DFT results

We ran the study of a defect (r2SCAN, against HSE06's band edges) on the point defect P_S in Cu2BaGeS4 (P3121, trigonal) and found that its E_form (mid-gap Fermi level, growth conditions favoring the defect) is 1.08 eV and its E_peak of the acceptor emission is 1.11 eV.
When In2Se3 (Cc) is calculated with the study of doping limits (r2SCAN+rVV10, against HSE06's band edges), the p-type doping limit relative to the valence band maximum is 0.12 eV and the EC − EF at the n-type doping limit is -0.56 eV.
We ran r2SCAN on the (010) GaIr4Sc5 surface (Cmmm, orthorhombic) and found that its γ_surf is 1.8 J m-2.
When the (210) V2O5 surface (P4mm, tetragonal) is calculated with r2SCAN, the γ_surf is 0.6 J m-2.
When Si12B13O24N13 (P-6, hexagonal) is calculated with r2SCAN, the V/N is 13 Å³ per atom.
We ran r2SCAN+rVV10 on Sc4SbTe3 (I4/mmm, tetragonal) and found that its ρ_calc is 5.65 g cm⁻³, its energy above the convex hull of competing phases is 50 meV/atom, its E_coh per atom is 4.67 eV/atom and its DOS at the Fermi level is 0.58 per eV per atom.
We ran r2SCAN on the (11-20) Pt2MgSi surface (P63/mmc, hexagonal) and found that its γ_surf is 1.4 J m-2.
When CdYAsSe (P-3, trigonal) is calculated with r2SCAN+rVV10, the G is 29 GPa and the E-modulus is 74 GPa.
We ran r2SCAN on La2ZnO4 (Cmce) and found that its ρ_calc is 6.87 g cm⁻³, its energy above the convex hull of competing phases is 58 meV/atom and its E_coh per atom is 5.99 eV/atom.
We ran r2SCAN on Hf7N7Te3 (P-3, trigonal) and found that its V/N is 17 Å³ per atom.
When In2PbO4 (Fd-3m, cubic) is calculated with r2SCAN, the net magnetization is 0.0 μ_B/atom.
We ran r2SCAN on Al2Zn2Pt2Mn (R-3m, rhombohedral) and found that its net magnetization is 0.0 μ_B/atom.
When Pt2CsGe (P63/mmc, hexagonal) is calculated with r2SCAN, the G is 12 GPa and the E-modulus is 34 GPa.
When the (010) Ti13Ba2O22 surface (Cc, monoclinic) is calculated with r2SCAN+U, the H adsorption energy at an anion site is 0.10 eV.
When InW17As2 (I-4m2, tetragonal) is calculated with r2SCAN, the net magnetization is 0.0 μ_B/atom.
We ran r2SCAN on the (01-13) MnHfAs2 surface (P-3m1, trigonal) and found that its γ_surf is 1.1 J m-2.